DFT results

formula  space group  case  functional  energy of adsorption Ead of H bound to an anion [eV]
pyrochlore Lu2O7Ru2(110)  -  -  r2SCAN meta-GGA  -1.17
copper(II) metavanadate(101)  P-1  -  r2SCAN meta-GGA  -0.69
Ca2NiO6W(010)  P21/c  -  r²SCAN+U  -0.07
O5Ti2V(10-1)  C2/c  -  r²SCAN+U  -0.41
MnO12Sr4Ti3(211)  Im-3m  -  r²SCAN+U  -1.54
O6RaV2(012)  Pnma  -  r2SCAN meta-GGA  -0.47
FeLiO4Ti(110)  Imma  -  r²SCAN+U  -1.07
O5Sc2Ti(110)  Cmc21  -  r²SCAN+U  0.26
ilmenite-type MnSnO3  R-3  (0001) surface  r²SCAN+U  1.22
inverse spinel diiron nickel tetraoxide(110)  Imma  -  r²SCAN+U  -2.21
La7Mo7O30(11-20)  R-3  -  r²SCAN+U  -0.48
LiTi4VO8  C2/m  (111) surface, on: anion  r²SCAN+U  0.76
spinel manganous ferrite(100)  -  -  r²SCAN+U  -1.18
strontium orthoplumbate(111)  Pbam  -  r2SCAN meta-GGA  -1.17
Ba2O6PrSb(01-12)  R-3  -  r2SCAN meta-GGA  -0.22
MgO3V(101)  P-1  on: anion  r2SCAN meta-GGA  -0.28
Fe4O5(130)  Cmcm  -  r²SCAN+U  -0.85
Ba3O5V(112)  I4/mcm  -  r²SCAN+U  -0.29
O8Sc2V3(010)  P-1  -  r²SCAN+U  -0.45
YMoO3  Pnma  (121) surface, on: anion, u: Mo 0.7  r²SCAN+U with 0.7 eV on Mo  -0.28
BaO6W2(11-1)  C2/m  -  r2SCAN meta-GGA  0.54
Ca2CrO4(100)  Pnma  on: anion  r²SCAN+U  0.28
cobalt(IV) oxide(10-1)  C2/m  on: anion, u: Co 4  r²SCAN+U with 4 eV on Co  -2.70
CaCo2O4(001)  I41/a  on: anion  r²SCAN+U  -1.75
LiMo2O4  Imma  (010) surface  r²SCAN+U  -0.34
NaNdO8S2(001)  P-1  on: anion  r2SCAN meta-GGA  2.72
Ba4O12Ru3Ti(01-12)  R-3m  -  r2SCAN meta-GGA  -0.69
Li3Mn3O10Ti2(001)  C2/m  on: anion  r²SCAN+U  -0.85
LaMgO6SrTa(010)  Pc  -  r2SCAN meta-GGA  0.19
manganese metatitanate-I(0001)  -  on: anion, u: Ti 3.0  r²SCAN+U with 3 eV on Ti  0.56
O4TiV2(111)  P-1  on: anion  r²SCAN+U  0.66
MoO6Sr3(11-20)  R-3  -  r²SCAN+U  -0.85